DFT-LDA predicts that o-ZrO$_2$ (Pca2₁, polar) (film constrained in plane to the (001) net of the polar phase, biaxially strained by 0%, in its own energetically favored orientation) (remark: not checked against measurements) has a shortest lattice parameter of the pseudocubic cell of 5.016 angstrom, an intermediate-length cell edge in the pseudocubic setting of 5.030 angstrom and a longest pseudocubic lattice constant of 5.213 angstrom.
DFT-LDA gives Al/Ta co-doped tetragonal HfO$_2$ (P42/nmc) with 12.5% Al and 12.5% Ta on the cation sites (stress-free, Hf$_{24}$Al$_4$Ta$_4$O$_{64}$ SQS supercell, one configuration) (remark: not checked against measurements; the tetragonal cell is distorted, and is tetragonal only on average) a shortest lattice parameter of the pseudocubic cell of 4.959 angstrom, an intermediate-length cell edge in the pseudocubic setting of 4.992 angstrom and a longest pseudocubic lattice constant of 5.149 angstrom.
DFT (PBEsol) gives orthorhombic antipolar Hf$_{0.5}$Zr$_{0.5}$O$_2$ (space group No. 61, Pbca) containing indium on 12.5% and tantalum on 12.5% of its cation sites (stress-free, Hf$_{12}$Zr$_{12}$In$_4$Ta$_4$O$_{64}$ SQS supercell, one configuration) (remark: not checked against measurements) a shortest lattice parameter of the pseudocubic cell of 4.999 angstrom, an intermediate-length cell edge in the pseudocubic setting of 5.058 angstrom and a longest pseudocubic lattice constant of 5.224 angstrom.
DFT (PBEsol) predicts that the P21/c monoclinic phase of HfO$_2$ with Ce dopants occupying 12.5% of cation sites (0% biaxial strain relative to the polar phase's (111) plane, lowest-energy orientation for this phase, one Hf$_{28}$Ce$_4$O$_{64}$ SQS cell) (remark: not checked against measurements; the monoclinic phase is strongly distorted) has a shortest lattice parameter of the pseudocubic cell of 5.089 angstrom, an intermediate-length cell edge in the pseudocubic setting of 5.199 angstrom and a longest pseudocubic lattice constant of 5.405 angstrom.
DFT (PBEsol) predicts that tetragonal (P42/nmc) ZrO$_2$:Nb,N with Nb at a cation-site fraction of 12.5% and N at an anion-site fraction of 6.25% (stress-free, Zr$_{28}$Nb$_4$O$_{60}$N$_4$ SQS supercell, one configuration) (remark: not checked against measurements) has a shortest lattice parameter of the pseudocubic cell of 5.066 angstrom, an intermediate-length cell edge in the pseudocubic setting of 5.072 angstrom and a longest pseudocubic lattice constant of 5.195 angstrom.
DFT (PBEsol) predicts that Al-doped tetragonal (P42/nmc) HfO$_2$ with Al on 6.25% of cation sites and compensating vacancies on 1.56% of O sites (-2% biaxial strain relative to the polar phase's (001) plane, lowest-energy orientation for this phase, one Hf$_{30}$Al$_2$O$_{63}$ SQS cell) (remark: not checked against measurements; the tetragonal cell is distorted, and is tetragonal only on average) has a shortest lattice parameter of the pseudocubic cell of 4.898 angstrom, an intermediate-length cell edge in the pseudocubic setting of 5.114 angstrom and a longest pseudocubic lattice constant of 5.191 angstrom.
DFT (PBEsol) predicts that antipolar o-ZrO$_2$ (Pbca) with Ti substituted at 6.25% of the cation sites (-1% biaxial strain relative to the polar phase's (111) plane, lowest-energy orientation for this phase, one Zr$_{30}$Ti$_2$O$_{64}$ SQS cell) (remark: not checked against measurements) has a shortest lattice parameter of the pseudocubic cell of 4.990 angstrom, an intermediate-length cell edge in the pseudocubic setting of 5.041 angstrom and a longest pseudocubic lattice constant of 5.219 angstrom.
DFT (PBEsol) gives tetragonal (P42/nmc) HfO2 with Sr on 3.12% of the cation sites and compensating vacancies on 1.56% of the O sites (clamped to the polar phase's (111) plane at +3% biaxial strain, in its own lowest orientation, one quasi-random Hf31SrO63 cell) (remark: not checked against measurements; the tetragonal cell is distorted, and is tetragonal only on average) a shortest lattice parameter of the pseudocubic cell of 5.127 angstrom, an intermediate-length cell edge in the pseudocubic setting of 5.139 angstrom and a longest pseudocubic lattice constant of 5.202 angstrom.
r2SCAN+rVV10 predicts that monoclinic (P21/c) HfO2 with C on 6.25% of the cation sites (stress-free, one quasi-random Hf30C2O64 cell) (remark: not checked against measurements) has a shortest lattice parameter of the pseudocubic cell of 5.126 angstrom, an intermediate-length cell edge in the pseudocubic setting of 5.137 angstrom and a longest pseudocubic lattice constant of 5.291 angstrom.
DFT (PBEsol) gives polar orthorhombic (Pca21) ZrO2 with Sc on 6.25% of the cation sites and compensating vacancies on 1.56% of the O sites (clamped to the polar phase's (111) plane at +2% biaxial strain, in its own lowest orientation, one quasi-random Zr30Sc2O63 cell) (remark: not checked against measurements) a shortest lattice parameter of the pseudocubic cell of 5.085 angstrom, an intermediate-length cell edge in the pseudocubic setting of 5.117 angstrom and a longest pseudocubic lattice constant of 5.288 angstrom.
DFT (PBEsol) gives Ca-doped tetragonal (P42/nmc) ZrO$_2$ with Ca on 3.12% of cation sites and compensating vacancies on 1.56% of O sites (stress-free, Zr$_{31}$CaO$_{63}$ SQS supercell, one configuration) (remark: not checked against measurements) a shortest lattice parameter of the pseudocubic cell of 5.078 angstrom, an intermediate-length cell edge in the pseudocubic setting of 5.078 angstrom and a longest pseudocubic lattice constant of 5.169 angstrom.
r2SCAN+rVV10 gives m-HfO$_2$ (P21/c) (film constrained in plane to the (101) net of the polar phase, biaxially strained by -3%, in its own energetically favored orientation) (remark: not checked against measurements; the monoclinic phase is strongly distorted) a shortest lattice parameter of the pseudocubic cell of 4.868 angstrom, an intermediate-length cell edge in the pseudocubic setting of 5.194 angstrom and a longest pseudocubic lattice constant of 5.463 angstrom.
r2SCAN+rVV10 predicts that tetragonal (P42/nmc) HfO2 with Al on 12.5% of the cation sites and compensating vacancies on 3.12% of the O sites, with the dopants filling adjacent cation planes in turn, normal to the polar phase's b axis (stress-free, Hf28Al4O62 cell) (remark: not checked against measurements) has a shortest lattice parameter of the pseudocubic cell of 5.003 angstrom, an intermediate-length cell edge in the pseudocubic setting of 5.045 angstrom and a longest pseudocubic lattice constant of 5.107 angstrom.
r2SCAN+rVV10 predicts that Ca-doped m-HfO$_2$ (P21/c), 6.25 cat% Ca, with 3.12% compensating O vacancies (stress-free, Hf$_{30}$Ca$_2$O$_{62}$ SQS supercell, one configuration) (remark: not checked against measurements) has a shortest lattice parameter of the pseudocubic cell of 5.123 angstrom, an intermediate-length cell edge in the pseudocubic setting of 5.173 angstrom and a longest pseudocubic lattice constant of 5.298 angstrom.
DFT (r2SCAN) predicts that the P21/c monoclinic phase of HfO$_2$ with Ti dopants occupying 12.5% of cation sites (-2% biaxial strain relative to the polar phase's (001) plane, lowest-energy orientation for this phase, one Hf$_{28}$Ti$_4$O$_{64}$ SQS cell) (remark: not checked against measurements) has a shortest lattice parameter of the pseudocubic cell of 4.890 angstrom, an intermediate-length cell edge in the pseudocubic setting of 5.134 angstrom and a longest pseudocubic lattice constant of 5.323 angstrom.
hybrid DFT (HSE06) gives Ga-doped m-Hf$_{0.5}$Zr$_{0.5}$O$_2$ (P21/c), 18.8 cat% Ga, with 4.69% compensating O vacancies (stress-free, Hf$_{13}$Zr$_{13}$Ga$_6$O$_{61}$ SQS supercell, one configuration) (remark: not checked against measurements) a shortest lattice parameter of the pseudocubic cell of 5.118 angstrom, an intermediate-length cell edge in the pseudocubic setting of 5.122 angstrom and a longest pseudocubic lattice constant of 5.303 angstrom.
r2SCAN+rVV10 gives Y-doped tetragonal (P42/nmc) Hf$_{0.5}$Zr$_{0.5}$O$_2$ with Y on 12.5% of cation sites and compensating vacancies on 3.12% of O sites (+2% biaxial strain relative to the polar phase's (001) plane, lowest-energy orientation for this phase, one Hf$_{14}$Zr$_{14}$Y$_4$O$_{62}$ SQS cell) (remark: not checked against measurements; the tetragonal cell is distorted, and is tetragonal only on average) a shortest lattice parameter of the pseudocubic cell of 5.069 angstrom, an intermediate-length cell edge in the pseudocubic setting of 5.181 angstrom and a longest pseudocubic lattice constant of 5.360 angstrom.
DFT (r2SCAN) predicts that monoclinic P21/c HfO$_2$ co-doped with Al (12.5%) and Nb (12.5%) on the cation sublattice (stress-free, Hf$_{24}$Al$_4$Nb$_4$O$_{64}$ SQS supercell, one configuration) (remark: not checked against measurements) has a shortest lattice parameter of the pseudocubic cell of 5.052 angstrom, an intermediate-length cell edge in the pseudocubic setting of 5.071 angstrom and a longest pseudocubic lattice constant of 5.298 angstrom.
DFT-LDA predicts that tetragonal (P42/nmc) Hf0.5Zr0.5O2 with In on 12.5% of the cation sites and compensating vacancies on 3.12% of the O sites (stress-free, one quasi-random Hf14Zr14In4O62 cell) (remark: not checked against measurements) has a shortest lattice parameter of the pseudocubic cell of 5.029 angstrom, an intermediate-length cell edge in the pseudocubic setting of 5.038 angstrom and a longest pseudocubic lattice constant of 5.100 angstrom.
DFT-LDA predicts that tetragonal ZrO$_2$:Sn (P42/nmc, Sn at 3.12% of cations) (stress-free, Zr$_{31}$SnO$_{64}$ SQS supercell, one configuration) (remark: not checked against measurements) has a shortest lattice parameter of the pseudocubic cell of 5.033 angstrom, an intermediate-length cell edge in the pseudocubic setting of 5.033 angstrom and a longest pseudocubic lattice constant of 5.115 angstrom.
hybrid DFT (HSE06) gives silicon-doped tetragonal HfO$_2$ (P42/nmc) with 6.25% of cation sites taken by Si and 1.56% of O sites empty without charge compensation (stress-free, Hf$_{30}$Si$_2$O$_{63}$ SQS supercell, one configuration) (remark: not checked against measurements; the tetragonal cell is distorted, and is tetragonal only on average) a shortest lattice parameter of the pseudocubic cell of 5.033 angstrom, an intermediate-length cell edge in the pseudocubic setting of 5.054 angstrom and a longest pseudocubic lattice constant of 5.193 angstrom.
hybrid DFT (HSE06) gives Ca-doped m-ZrO$_2$ (P21/c), 9.38 cat% Ca, with 4.69% compensating O vacancies (stress-free, Zr$_{29}$Ca$_3$O$_{61}$ SQS supercell, one configuration) (remark: not checked against measurements) a shortest lattice parameter of the pseudocubic cell of 5.183 angstrom, an intermediate-length cell edge in the pseudocubic setting of 5.194 angstrom and a longest pseudocubic lattice constant of 5.334 angstrom.
DFT-LDA gives orthorhombic antipolar HfO$_2$ (space group No. 61, Pbca) containing lanthanum on 12.5% and tungsten on 6.25% of its cation sites (stress-free, Hf$_{26}$La$_4$W$_2$O$_{64}$ SQS supercell, one configuration) (remark: not checked against measurements) a shortest lattice parameter of the pseudocubic cell of 5.029 angstrom, an intermediate-length cell edge in the pseudocubic setting of 5.075 angstrom and a longest pseudocubic lattice constant of 5.235 angstrom.
DFT-LDA predicts that antipolar orthorhombic Pbca HfO$_2$ with a lanthanum cation fraction of 6.25% and a compensating oxygen-vacancy concentration of 1.56% of O sites (stress-free, Hf$_{30}$La$_2$O$_{63}$ SQS supercell, one configuration) (remark: not checked against measurements) has a shortest lattice parameter of the pseudocubic cell of 4.977 angstrom, an intermediate-length cell edge in the pseudocubic setting of 5.045 angstrom and a longest pseudocubic lattice constant of 5.204 angstrom.
DFT (PBEsol) gives tetragonal (P42/nmc) ZrO2 with Mg on 3.12% of the cation sites and compensating vacancies on 1.56% of the O sites (clamped to the polar phase's (111) plane at +2% biaxial strain, in its own lowest orientation, one quasi-random Zr31MgO63 cell) (remark: not checked against measurements; the tetragonal cell is distorted, and is tetragonal only on average) a shortest lattice parameter of the pseudocubic cell of 5.103 angstrom, an intermediate-length cell edge in the pseudocubic setting of 5.107 angstrom and a longest pseudocubic lattice constant of 5.211 angstrom.
r2SCAN+rVV10 predicts that vacancy-compensated N-doped Hf$_{0.5}$Zr$_{0.5}$O$_2$ (monoclinic, P21/c) with 6.25% N on anion sites and 3.12% vacancies on O sites (stress-free, Hf$_{16}$Zr$_{16}$O$_{58}$N$_4$ SQS supercell, one configuration) (remark: not checked against measurements) has a shortest lattice parameter of the pseudocubic cell of 5.139 angstrom, an intermediate-length cell edge in the pseudocubic setting of 5.189 angstrom and a longest pseudocubic lattice constant of 5.308 angstrom.
r2SCAN+rVV10 gives Hf$_{0.5}$Zr$_{0.5}$O$_2$ (polar orthorhombic Pca2₁) doped with Gd on 6.25% of the cation sublattice and charge-balanced by vacancies on 1.56% of O sites (+3% biaxial strain relative to the polar phase's (111) plane, lowest-energy orientation for this phase, one Hf$_{15}$Zr$_{15}$Gd$_2$O$_{63}$ SQS cell) (remark: not checked against measurements) a shortest lattice parameter of the pseudocubic cell of 5.128 angstrom, an intermediate-length cell edge in the pseudocubic setting of 5.140 angstrom and a longest pseudocubic lattice constant of 5.330 angstrom.
hybrid DFT (HSE06) predicts that monoclinic (P21/c) Hf0.5Zr0.5O2 with La on 3.12% of the cation sites and Ta on 3.12% of the cation sites (stress-free, one quasi-random Hf15Zr15LaTaO64 cell) (remark: not checked against measurements) has a shortest lattice parameter of the pseudocubic cell of 5.157 angstrom, an intermediate-length cell edge in the pseudocubic setting of 5.197 angstrom and a longest pseudocubic lattice constant of 5.329 angstrom.
DFT-LDA gives Sc/Nb co-doped tetragonal Hf$_{0.5}$Zr$_{0.5}$O$_2$ (P42/nmc) with 12.5% Sc and 12.5% Nb on the cation sites (stress-free, Hf$_{12}$Zr$_{12}$Sc$_4$Nb$_4$O$_{64}$ SQS supercell, one configuration) (remark: not checked against measurements) a shortest lattice parameter of the pseudocubic cell of 4.998 angstrom, an intermediate-length cell edge in the pseudocubic setting of 5.013 angstrom and a longest pseudocubic lattice constant of 5.093 angstrom.
DFT-LDA gives antipolar orthorhombic (Pbca) ZrO2 with Al on 6.25% of the cation sites, compensating vacancies on 1.56% of the O sites and uncompensated vacancies on 1.56% of the O sites (stress-free, one quasi-random Zr30Al2O62 cell) (remark: not checked against measurements) a shortest lattice parameter of the pseudocubic cell of 4.976 angstrom, an intermediate-length cell edge in the pseudocubic setting of 5.015 angstrom and a longest pseudocubic lattice constant of 5.172 angstrom.
DFT (r2SCAN) predicts that monoclinic (P21/c) Hf0.5Zr0.5O2 with uncompensated vacancies on 3.12% of the O sites (clamped to the polar phase's (111) plane at 0% biaxial strain, in its own lowest orientation, one quasi-random Hf16Zr16O62 cell) (remark: not checked against measurements; the monoclinic phase is strongly distorted) has a shortest lattice parameter of the pseudocubic cell of 5.087 angstrom, an intermediate-length cell edge in the pseudocubic setting of 5.190 angstrom and a longest pseudocubic lattice constant of 5.398 angstrom.
r2SCAN+rVV10 gives tetragonal (P42/nmc) HfO2 with Gd on 6.25% of the cation sites and compensating vacancies on 1.56% of the O sites (clamped to the polar phase's (111) plane at +1% biaxial strain, in its own lowest orientation, one quasi-random Hf30Gd2O63 cell) (remark: not checked against measurements; the tetragonal cell is distorted, and is tetragonal only on average) a shortest lattice parameter of the pseudocubic cell of 5.077 angstrom, an intermediate-length cell edge in the pseudocubic setting of 5.095 angstrom and a longest pseudocubic lattice constant of 5.187 angstrom.